Formula  Symmetry  Theory  Remark  Result
Hf4TiN4  I4/m  r2SCAN+rVV10  -  elongation of the equilibrium shape 1; flatness of the equilibrium shape 1.051; share of the equilibrium shape on its main form of face 53 %; mean surface energy of the equilibrium shape 2.10 J/m²; formation energy of a 5 nm particle -1.562 eV per atom; sphericity of the equilibrium shape 0.86
AuGe2As3  Cc  r2SCAN+rVV10  -  elongation of the equilibrium shape 1.03; flatness of the equilibrium shape 1.05; share of the equilibrium shape on its main form of face 22 %; mean surface energy of the equilibrium shape 0.611 J/m²; formation energy of a 5 nm particle 0.136 eV per atom; sphericity of the equilibrium shape 0.95
MgSnBi2  I-42d  r2SCAN+rVV10  with most of the surface rearranged  elongation of the equilibrium shape 1.1; flatness of the equilibrium shape 1; share of the equilibrium shape on its main form of face 37 %; mean surface energy of the equilibrium shape 0.49 J/m²; formation energy of a 5 nm particle 0.113 eV per atom; sphericity of the equilibrium shape 0.96
Li2CuP  P6_3/mmc  r²SCAN  -  elongation of the equilibrium shape 1; flatness of the equilibrium shape 1.74; share of the equilibrium shape on its main form of face 43 %; mean surface energy of the equilibrium shape 0.69 J/m²; formation energy of a 5 nm particle -0.556 eV per atom; sphericity of the equilibrium shape 0.86
Pt8Al  I4/mmm  r²SCAN  -  elongation of the equilibrium shape 1.05; flatness of the equilibrium shape 1; share of the equilibrium shape on its main form of face 51.6 %; mean surface energy of the equilibrium shape 1.81 J/m²; formation energy of a 5 nm particle -0.123 eV per atom; sphericity of the equilibrium shape 0.94
K2Cu2Te5  Cmcm  r2SCAN+rVV10  -  elongation of the equilibrium shape 1.14; flatness of the equilibrium shape 1.07; share of the equilibrium shape on its main form of face 30 %; mean surface energy of the equilibrium shape 0.39 J/m²; formation energy of a 5 nm particle -0.419 eV per atom; sphericity of the equilibrium shape 0.96
Sc6SeO12  R-3  r²SCAN  -  elongation of the equilibrium shape 1; flatness of the equilibrium shape 1.11; share of the equilibrium shape on its main form of face 65 %; mean surface energy of the equilibrium shape 1.08 J/m²; formation energy of a 5 nm particle -3.096 eV per atom; sphericity of the equilibrium shape 0.86
GeSiO4  P3121  r2SCAN+rVV10  with most of the surface rearranged  elongation of the equilibrium shape 1; flatness of the equilibrium shape 1; share of the equilibrium shape on its main form of face 80 %; mean surface energy of the equilibrium shape 1.20 J/m²; formation energy of a 5 nm particle -2.285 eV per atom; sphericity of the equilibrium shape 0.867
BaZrN2  P4/nmm  r²SCAN  -  elongation of the equilibrium shape 1; flatness of the equilibrium shape 1.71; share of the equilibrium shape on its main form of face 43 %; mean surface energy of the equilibrium shape 0.902 J/m²; formation energy of a 5 nm particle -1.390 eV per atom; sphericity of the equilibrium shape 0.86
cubic perovskite BaNbO3  Pm-3m  r²SCAN  -  elongation of the equilibrium shape 1; flatness of the equilibrium shape 1; share of the equilibrium shape on its main form of face 41 %; mean surface energy of the equilibrium shape 1.391 J/m²; formation energy of a 5 nm particle -2.967 eV per atom; sphericity of the equilibrium shape 0.96
Fe14CoAl  Cmmm  r²SCAN  -  elongation of the equilibrium shape 1.017; flatness of the equilibrium shape 1; mean surface energy of the equilibrium shape 2.53 J/m²; formation energy of a 5 nm particle 0.154 eV per atom; sphericity of the equilibrium shape 0.97
Ti2NiB2  Cmmm  r²SCAN  -  elongation of the equilibrium shape 1.04; flatness of the equilibrium shape 1.07; share of the equilibrium shape on its main form of face 37 %; mean surface energy of the equilibrium shape 2.788 J/m²; formation energy of a 5 nm particle -0.573 eV per atom; sphericity of the equilibrium shape 0.94
V2SiO5  I41/amd  r²SCAN  -  elongation of the equilibrium shape 1; flatness of the equilibrium shape 1.15; mean surface energy of the equilibrium shape 1.54 J/m²; formation energy of a 5 nm particle -2.644 eV per atom
pyrochlore yttrium hafnate  Fd-3m  r2SCAN+rVV10  with most of the surface rearranged  elongation of the equilibrium shape 1; flatness of the equilibrium shape 1; share of the equilibrium shape on its main form of face 100 %; mean surface energy of the equilibrium shape 1.50 J/m²; formation energy of a 5 nm particle -3.734 eV per atom; sphericity of the equilibrium shape 0.927
α-MnMoO4  C2/m  r2SCAN+U  -  elongation of the equilibrium shape 1.67; flatness of the equilibrium shape 1.03; share of the equilibrium shape on its main form of face 74 %; mean surface energy of the equilibrium shape 0.30 J/m²; formation energy of a 5 nm particle -2.009 eV per atom; sphericity of the equilibrium shape 0.79
Ba3CdTa2O9 (barium cadmium tantalate)  P-3m1  r²SCAN  -  elongation of the equilibrium shape 1; flatness of the equilibrium shape 1.16; share of the equilibrium shape on its main form of face 48 %; mean surface energy of the equilibrium shape 1.02 J/m²; formation energy of a 5 nm particle -2.945 eV per atom; sphericity of the equilibrium shape 0.95
Tb3SnTe2  C2/c  r2SCAN+rVV10  -  elongation of the equilibrium shape 1; flatness of the equilibrium shape 1; share of the equilibrium shape on its main form of face 66 %; mean surface energy of the equilibrium shape 0.71 J/m²; formation energy of a 5 nm particle -1.250 eV per atom; sphericity of the equilibrium shape 0.81
Pt2S3 (platinum sesquisulfide)  R-3m  r2SCAN+D4  -  elongation of the equilibrium shape 1; flatness of the equilibrium shape 5.87; share of the equilibrium shape on its main form of face 74 %; mean surface energy of the equilibrium shape 0.41 J/m²; formation energy of a 5 nm particle -0.307 eV per atom; sphericity of the equilibrium shape 0.58
Zr3Nb2Ge3  P6_3/mcm  r2SCAN+rVV10  -  elongation of the equilibrium shape 1; flatness of the equilibrium shape 1.03; share of the equilibrium shape on its main form of face 39 %; mean surface energy of the equilibrium shape 2.26 J/m²; formation energy of a 5 nm particle -0.501 eV per atom; sphericity of the equilibrium shape 0.96
Fe8Ga  I4/mmm  r²SCAN  -  elongation of the equilibrium shape 1.01; flatness of the equilibrium shape 1; mean surface energy of the equilibrium shape 2.269 J/m²; formation energy of a 5 nm particle 0.168 eV per atom; sphericity of the equilibrium shape 0.97
CaNi2Si  P6_3/mmc  r2SCAN+rVV10  -  elongation of the equilibrium shape 1; flatness of the equilibrium shape 1.25; share of the equilibrium shape on its main form of face 29 %; mean surface energy of the equilibrium shape 1.625 J/m²; formation energy of a 5 nm particle -0.322 eV per atom; sphericity of the equilibrium shape 0.96
La4Zn3O9  Pnma  r²SCAN  -  elongation of the equilibrium shape 1.053; flatness of the equilibrium shape 1.06; share of the equilibrium shape on its main form of face 28 %; mean surface energy of the equilibrium shape 1.05 J/m²; formation energy of a 5 nm particle -2.743 eV per atom; sphericity of the equilibrium shape 0.94
NdScO3  Pnma  r2SCAN+rVV10  -  elongation of the equilibrium shape 1.04; flatness of the equilibrium shape 1.02; share of the equilibrium shape on its main form of face 60 %; mean surface energy of the equilibrium shape 1.60 J/m²; formation energy of a 5 nm particle -3.690 eV per atom; sphericity of the equilibrium shape 0.93
monoclinic SrBiO3  -  r²SCAN  -  elongation of the equilibrium shape 1.01; flatness of the equilibrium shape 1.02; share of the equilibrium shape on its main form of face 28 %; mean surface energy of the equilibrium shape 0.72 J/m²; formation energy of a 5 nm particle -1.907 eV per atom; sphericity of the equilibrium shape 0.94